Simulation summary

- Mo4S7Te in P3m1, neutral Mo vacancy (site 4 of 4), 36-atom cell, from the pure elements: HSE06+D3(BJ) (remark: doubtful: it includes the strain energy of another functional's geometry) defect formation enthalpy ΔH_f 4.94 eV
- KH3Cu2Se2O10 in C2/m, neutral H vacancy (2-fold site), 36-atom simulation cell, with respect to the elemental phases: SevenNet-l3i5 (machine-learned potential) defect formation enthalpy ΔH_f 1.87 eV
- RuPt2NiAl4 in I4/mmm, neutral Ni-on-Ru antisite, 32-atom cell, from the pure elements: SOGGA (remark: doubtful: it includes the strain energy of another functional's geometry) defect formation enthalpy ΔH_f 0.54 eV
- Sn2Ru3Nb2 in R3m, neutral Sn vacancy (13-fold site), 28-atom simulation cell, with respect to the elemental phases: r2SCAN meta-GGA defect formation enthalpy ΔH_f 4.45 eV
- Zn4Cd2S3Se3 in P3m1, neutral native S interstitial, 48-atom simulation cell, with respect to the elemental phases: TM (remark: doubtful: it includes the strain energy of another functional's geometry) defect formation enthalpy ΔH_f 1.11 eV
- HfLa3Sb5 in P6_3/mcm, neutral Sb antisite on the Hf site, 36-atom simulation cell, with respect to the elemental phases: r²SCAN+SOC (remark: doubtful: it includes the strain energy of another functional's geometry) defect formation enthalpy ΔH_f 3.12 eV
- ordered Cs0.5Rb0.5H in P4/mmm, neutral Rb antisite on the Cs site, 32-atom simulation cell, with respect to the elemental phases: DFT (PBEsol) defect formation enthalpy ΔH_f 0.09 eV
- BiNiLaBaO6 in Cm, neutral O vacancy (site 3 of 4), 30-atom simulation cell, with respect to the elemental phases: r²SCAN+rVV10 (remark: doubtful: it includes the strain energy of another functional's geometry) defect formation enthalpy ΔH_f 1.02 eV
- rubidium hydrogen sulfide in Cmcm, neutral native S interstitial, 24-atom simulation cell, with respect to the elemental phases: HSE06 hybrid DFT (remark: doubtful: it includes the strain energy of another functional's geometry) defect formation enthalpy ΔH_f 0.54 eV
- Ba3Pt7Sn2 in C2/m, neutral Sn vacancy, 36-atom cell, from the pure elements: DFT (PBEsol) defect formation enthalpy ΔH_f 1.27 eV
- Ta2BaKO6 in Fm-3m, neutral native K interstitial, 30-atom simulation cell, with respect to the elemental phases: DFT (PBEsol) defect formation enthalpy ΔH_f 5.65 eV
- Mo2Zn9Al3 in P-3m1, neutral Mo vacancy, 42-atom cell, from the pure elements: PET-OMat-S (machine-learned potential) defect formation enthalpy ΔH_f 2.40 eV
- AgCa2N in Cmcm, neutral native Ag interstitial, 32-atom simulation cell, with respect to the elemental phases: HSE06 hybrid DFT (remark: doubtful: it includes the strain energy of another functional's geometry) defect formation enthalpy ΔH_f 0.58 eV
- SnIn2Mg9 in P4/mmm, neutral interstitial N atom, 24-atom simulation cell, with respect to the elemental phases: DFT-LDA (remark: doubtful) defect formation enthalpy ΔH_f -1.79 eV
- ordered Mg0.5Hg0.25Zn0.25Te in Pm, neutral Te vacancy (next to 1 Hg and 3 Mg), 32-atom simulation cell, with respect to the elemental phases: HSE06 hybrid DFT (remark: doubtful: it includes the strain energy of another functional's geometry) defect formation enthalpy ΔH_f 2.36 eV
- Mo6Ta5Zr in C2/m, neutral Ta vacancy (site 3 of 3), 24-atom simulation cell, with respect to the elemental phases: HSE06 hybrid DFT (remark: doubtful: it includes the strain energy of another functional's geometry) defect formation enthalpy ΔH_f 5.28 eV
- Sn3Ge4Si5 in Pm, neutral Si vacancy (site 5 of 5), 24-atom simulation cell, with respect to the elemental phases: TPSS (remark: doubtful: it includes the strain energy of another functional's geometry) defect formation enthalpy ΔH_f 1.07 eV
- Ga7P4As2Sb in Cm, neutral Ga vacancy (site 7 of 7), 42-atom simulation cell, with respect to the elemental phases: r²SCAN+rVV10 (remark: doubtful: it includes the strain energy of another functional's geometry) defect formation enthalpy ΔH_f 4.42 eV
- ordered Sn0.5Si0.25Ge0.25O2 in C2, neutral Ge antisite on the Sn site, 24-atom simulation cell, with respect to the elemental phases: WC (remark: doubtful: it includes the strain energy of another functional's geometry) defect formation enthalpy ΔH_f -0.69 eV
- Al2Zn9Y3 in C2/m, neutral Y vacancy (17-fold site), 28-atom simulation cell, with respect to the elemental phases: r2SCAN meta-GGA defect formation enthalpy ΔH_f 3.53 eV
- Pd6AuIn8 in R-3, neutral Pd vacancy, 30-atom cell, from the pure elements: DFT (PBEsol) defect formation enthalpy ΔH_f 1.36 eV
- Ga3AlN3As in Pm, neutral As interstitial, 32-atom cell, from the pure elements: HSE06 hybrid DFT (remark: doubtful: it includes the strain energy of another functional's geometry) defect formation enthalpy ΔH_f 4.09 eV
- Cu2BeGeTe4 in I-4, neutral interstitial F atom, 40-atom simulation cell, with respect to the elemental phases: r²SCAN+SOC (remark: doubtful: it includes the strain energy of another functional's geometry) defect formation enthalpy ΔH_f -2.87 eV
- SiBiTe3, neutral Si-on-Bi antisite in a sheet, 30-atom cell, from the pure elements: r²SCAN+D4 defect formation enthalpy ΔH_f 1.53 eV